We ran DFT (r2SCAN) on ilmenite NaSbO3 and found that its mass density is 4.94 g/cm3, its energy above the convex hull of competing phases is -86 meV per atom and its cohesion energy is 4.22 eV atom⁻¹. In experiments on it, the density is 4.8 g/cm³ (powder, commercial grade, about 95% pure).
We ran DFT (r2SCAN) on TiNiPd2 (Cmcm, no. 63) and found that its net magnetic moment μ is 0.00 Bohr magnetons per atom.